DFT results

Compound, Symmetry, Theory, Remark, Highest optical phonon frequency at Γ [1/cm]
VPtAl₂, P4/mmm, HSE06, without LO-TO splitting, 379
MgGeAs₂ (magnesium germanium arsenide), Pna2₁, PBEsol, without LO-TO splitting, 289